First-principles data

PBEsol on r²SCAN+rVV10 geometries run on a free-standing (-111) film of 6 cation layers cut from monoclinic (P21/c) Hf0.5Zr0.5O2, Hf and Zr in alternate planes, with 2 H2O taken up on each face, doped with 2 N for O and 1 O vacancy per 44 Å² cell, dopants in the second cation layer at the face with the higher vacuum level before doping (remark: the same calculation in r2SCAN+rVV10 missed its lab check) finished: dopant segregation energy ΔE_seg from the middle of the film (negative when favoured) = -0.051 eV per N
r²SCAN run on amorphous In-Ga-Zn oxide (In:Ga:Zn = 4:1:1), O atom (bonded to 1 In and 3 Zn; 3.79 Å from the defect) at interstitial H (charge -1; as a hydroxyl; nearest metals Zn at 2.4 Å, In at 2.5 Å, Zn at 2.7 Å, In at 2.8 Å and In at 3.0 Å) (remark: such values missed their lab check; a learned potential made the glass; it may ionize in a larger cell; metals trap two of the electrons, and in HSE06 such forms are almost never as stable as charge +1) finished: ¹⁷O QCC (C_Q) = 3.17 MHz, EFG asymmetry parameter η = 0.59
PBEsol (partly with r²SCAN force constants) + T-matrix and Boltzmann transport run on β-Ga₂O₃ [C2/m, monoclinic], Ir dopant on a Ga site, octahedral Ga site, neutral, 1e20 defects/cm³, averaged over directions (remark: the same calculation in r2SCAN missed its lab check; probably a little high, from the phonon mesh) finished: reduction in lattice thermal conductivity at 300 K = 9.7 %, increase in inverse thermal conductivity at 300 K = 6.3 m K/kW
r²SCAN on HSE06 geometries run on monoclinic ZrO₂ [P2₁/c, monoclinic], Cl dopant on an O site paired with a Sc dopant on a Zr site, charge +1, spin 1/2, on the O site with 3 Zr at a mean 2.09 Å, about C1 symmetry, nucleus: Sc with 6 O at 2.01 to 2.30 Å and 1 Cl at 2.41 Å, part of the defect, 2.3 Å from the atom with the most spin (remark: not checked against measurements; this charge is never the stable one; the sign means little, as η is near 1) finished: ⁴⁵Sc quadrupolar coupling constant CQ = 18.3 MHz
LDA + Kubo-Greenwood on PBEsol geometries run on CuAl2 [I4/mcm], randomly placed Re atoms on Cu sites, 2.9 per 100 lattice sites, or 9% of the Cu sites, atoms at rest, averaged over directions finished: residual electrical resistivity = 33.2 μΩ-cm, residual electrical resistivity normalized by defect concentration = 12 μΩ cm per % of sites
r²SCAN ΔSCF on HSE06 geometries run on amorphous InGaZnO₄ with an amorphous SiO₂ overlayer, In atom (bonded to 4 O at 2.02 to 2.19 Å and 1 N at 2.28 Å; bonded to the added N; 0.1 Å into the amorphous InGaZnO4 from the interface) at an O vacancy with added N (charge +1; 0.3 Å into the amorphous InGaZnO4 from the interface) in a stack (remark: atoms' shifts narrowly missed their lab check; one small model of the interface; includes a wider rearrangement of the stack) finished: In 3d chemical shift from the average binding energy in the bulk-like region of the amorphous InGaZnO₄ in the absence of the defect = 0.44 eV
r²SCAN run on AlTi₂N [P6₃/mmc, hexagonal], Pd interstitial migration finished: magnetic moment of Pd at the transition state = 0 μ_B, saddle-point relaxation volume = 14.1 Å³, shortest Pd–Al separation in the transition-state geometry = 2.23 Å, shortest Pd–Ti separation in the transition-state geometry = 2.54 Å
rev-vdW-DF2 run on the reaction HCHO* → HCO* + H* on Rh(111) precovered with 1.3 hfac per nm², 1.57 nm² cell, hfac: hexafluoroacetylacetonate (remark: this method missed its lab check on clean surfaces' barriers) finished: activation energy from the adsorbed reactant = 0.14 eV, reverse barrier referenced to the products adsorbed separately = 0.61 eV